Calculated properties

formula	space group	system	theory	WF [eV]
SrRhGa	P213	(210) surface	r²SCAN+rVV10	3.26
ThP2	Pnma	(1 1 1) face	r²SCAN+rVV10	3.16